First-principles data

DFT (LDA) predicts that a (010)-oriented surface of orthorhombic iron tetraboride (t_film = 10.5 Å) has a density of states N(E) averaged over approximately E_F ± 0.2 eV of 0.305 states/eV per atom.
AM05 gives the point defect V_Cu^× in monoclinic Cu2GaAlO4 (C2/m) ((10-10)-oriented, in-plane biaxial strain of +2.4%, supercell size 32 atoms) (remark: doubtful) a net spin magnetization integrated over the cell of 0.000 μB and a maximum atom-resolved spin moment of 0.001 μB.
revPBE gives the (010) surface of CoFe (Cmme) (8.1 Å film) (remark: doubtful: it includes the strain energy of another functional's geometry) a surface formation energy of 2.35 J/m².
DFT-PBE gives the (100) surface of Ti2IrNiGe2 (Pmn21) (3.9 Å film) an average nearest-neighbor distance of 2.452 Å, a slab thickness between the outermost nuclei of 3.023 Å and a shortest nearest-neighbor distance of 2.420 Å.
DFT-PBEsol gives the point defect Sn_Si (site 2 of 5) in monoclinic Ti8Si7Ge (C2/m) (1/14 substitution) an a of 8.603 Å, a lattice constant b of 7.242 Å, a c lattice constant of 7.580 Å, an average of the 12 shortest interatomic distances from the doping site of 2.845 Å and a relative change in mean atomic volume of 2.969 %.
DFT-PBEsol gives the point defect P_i^× in orthorhombic In4PAs2Sb (Cmmm) (calculated in a cell of 32 atoms) a maximum displacement of a host atom from its unrelaxed position of 0.475 Å.
HSE06@PBE predicts that a (001)-oriented surface of monoclinic AgAsO2 (C2) (t_film = 12.6 Å) has a theoretical band-gap energy of 3.49 eV.
DFT-PBEsol predicts that a (11-20)-oriented surface of trigonal TiWTaC3 (P3m1) (t_film = 4.6 Å) has a density of states N(E) averaged over approximately E_F ± 0.2 eV of 0.590 states/eV per atom.
rev-vdW-DF2 predicts that a (11-20)-oriented surface of rhombohedral BeGeAs2 (R3m) (t_film = 7.6 Å) has a CBM depth below vacuum of 4.89 eV.
DFT-PBEsol gives the point defect Ti_Hf^× in tetragonal Ti2HfCN2 (I4mm) (calculated in a cell of 30 atoms) a density of states N(E) averaged over approximately E_F ± 0.4 eV of 0.318 states/eV per atom.
AM05 gives the point defect S_Ge (next to 1 Ge and 3 Sn) in trigonal SnSi2Ge3 (P3m1) (1/12 substitution) a density of states N(E) averaged over approximately E_F ± 0.4 eV of 0.225 states/eV per atom.
PBE+D3 gives a (010)-oriented surface of orthorhombic Ge2N2O (Cmc2_1) (t_film = 11.6 Å) a CBM depth below vacuum of 4.66 eV.
DFT-r2SCAN gives a (100)-oriented surface of orthorhombic In2GaTe3 (Immm) (t_film = 8.7 Å) a density of states N(E) averaged over approximately E_F ± 0.2 eV of 0.406 states/eV per atom.
DFT-PBE gives rhombohedral NaInF4 (R-3m) (remark: doubtful) a hole effective mass (harmonic mean over directions) of 4.978 m_0.
DFT-PBEsol gives the (100) surface of NiCu5 (C2/m) (4.1 Å film) (remark: doubtful) a vacuum work function of 4.94 eV.
DFT-PBE predicts that hexagonal Mn3Ga (remark: not the ground state) has a volume of 12.0 A^3/atom.